Calculations on Zn2GaSe3Br [P1] with DFT-LDA yield a calculated Eg of 1.41 eV. With HSE, we obtain for Na₃ScBr₆ [P2₁/c, #14] a calculated minimum direct band gap of 4.68 eV, a theoretical density of 3.44 g/cm^3 and a ΔE vs. competing phases of 17 meV per atom. Calculations on LiSb₃O₈ [Cmmm, #65] with r2SCAN+rVV10 yield a ΔEf of -1.70 eV/atom. Calculations on TlIrS₂ [R3̄m, #166] with HSE yield a calculated Eg of 0.52 eV. Calculations on an interstitial H atom in Li₂PtSi₃ [P6₃/mmc, #194] with BEEF-vdW yield an E_bind (single H interstitial) of -1.04 eV, an excess volume of the cell with one added H atom over the pristine cell of 4.9 Å3 and a change in the cell's net magnetic moment due to a single hydrogen interstitial of 0.00 Bohr magnetons. With r²SCAN, we obtain for Ti₃Rh₉Pt₆H₂ [C222, #21] a theoretical density of 14.00 g/cm^3, a ΔE vs. competing phases of 15 meV per atom, a cohesive energy Ec of 5.58 eV/atom and a N(EF) of 0.86 per eV per atom. With HSE, we obtain for Pb₂SnO₆ [P3̄1m, #162] a calculated minimum direct band gap of 2.02 eV. Calculations on Gd₃Y₂Pt₂Sb [I4̄2m, #121] with GGA-PBE yield a theoretical density of 9.16 g/cm^3, a ΔE vs. competing phases of 5 meV per atom, a cohesive energy Ec of 5.13 eV/atom and a N(EF) of 0.93 per eV per atom. With r²SCAN, we obtain for a neutral vacant O site in YCuO₃ [P6₃/mmc, #194] a total magnetic moment change ΔM upon vacancy formation of 0.00 Bohr magnetons. With PBEsol against the same mixture, we obtain for LaCO [C2/m, #12] (compare: mixture) an energy above the competing phase assemblage at the GGA-PBEsol level of 103 meV per atom. Calculations on MgBeNH [P3m1, #156] (face: (0 0 1)) with r²SCAN yield a crystal elongation from the Wulff construction of 1, a formation energy of a 5 nm nanoparticle of -0.666 eV/atom and a {0001} Wulff area fraction of 0.0 %. With r²SCAN, we obtain for the (010) surface of AgS₂ [Pnnm, #58] a surface energy σ of 0.30 J m-2. Calculations on CsLiO [Cmce, #64] with HSE yield a calculated Eg of 3.73 eV. With an independent-particle absorption spectrum with spin-orbit coupling (PBE, with HSE06's shift), we obtain for KSiBO₄ [P31c, #159] (gap: HSE06, wavelength: 193, thickness: 500) an Abbe number νd with spin-orbit interaction included of 87.6. Calculations on Th₂N₂S [P3̄m1, #164] with r²SCAN yield a theoretical density of 8.96 g/cm^3, a ΔE vs. competing phases of -290 meV per atom and a cohesive energy Ec of 7.16 eV/atom. In experiments on it, the density is 9.04 g/cm³ (Ce2O2S type, X-ray density, X-ray diffraction). Calculations on Ba₂AgInTe₄ [I4̄2m, #121] with r²SCAN yield a magnetic moment per atom of 0.00 μ_B/atom. Calculations on AcNiSi₂ [Cmcm, #63] with r²SCAN yield a magnetic moment per atom of 0.00 μ_B/atom. With the study of doping limits (r2SCAN, against HSE06's band edges), we obtain for Sr₂Au₃TaO₆ [P6₃22, #182] a p-type pinning energy relative to the VBM of 0.36 eV and an n-type pinning energy below the CBM of 1.64 eV. Calculations on the (001) surface of tetragonal BaO2 [I4/mmm] with r2SCAN+rVV10 yield a surface energy σ of 0.49 J m-2. Calculations on Ni23B6 [Fm-3m] with r²SCAN yield a theoretical density of 8.52 g/cm^3, a ΔE vs. competing phases of 28 meV per atom, a cohesive energy Ec of 5.12 eV/atom and a N(EF) of 0.73 per eV per atom. Calculations on beryllium-doped CuGaS₂ with a dopant concentration of 10^18.5 cm⁻³, annealed at 375 °C after growth at 950 °C, an anion share of 1, a copper share of 1 and a hydrogen partial pressure of 10^−1.5 bar with VASP (PBEsol) (remark: hydrogen from H2 or its compound with the anion, whichever gives it the lower chemical potential) yield a supersaturation (μ − μ_sat) of -0.565 eV. With GGA-PBE, we obtain for Hf₃Os [Pm3̄m, #221] a magnetic moment per atom of 0.00 μ_B/atom. Calculations on BaMo₄As₂ [Cmmm, #65] with r²SCAN (remark: the magnetic order is undecided) yield a magnetic moment per atom of 0.04 μ_B/atom. Calculations on MgMo₂S₇ [P4̄2₁m, #113] with HSE yield a calculated Eg of 2.03 eV.